formula	system	functional	remark	result
hydroxylated β-Ga2O3(010) surface (5.8 terminal OH nm⁻², 5.8 bridging OH nm⁻²)	reaction O-H* + Ta(NMe2)5 → O-Ta(NMe2)4* + HNMe2 (first ligand exchange), 1.37 nm² supercell	r²SCAN+rVV10	-	Bader charge of the reacting H atom at the transition state 0.57 e; Bader charge of the reacting Ta atom at the transition state 2.73 e; Bader charge of the reacting N atom at the transition state -1.20 e
InGaZnO4 (amorphous, OH coverage 6.9 nm⁻²)	reaction O-H* + InMe2(dmp) → O-InMe(dmp)* + CH4 (first ligand exchange; dmp = 3-dimethylaminopropyl), cell area 1.16 nm²	r²SCAN+rVV10	one patch of a glass that a learned potential made; charges from the smooth valence density	Bader charge of the reacting H atom at the transition state 0.47 e; Bader charge of the reacting In atom at the transition state 1.40 e; Bader charge of the reacting C atom at the transition state -0.39 e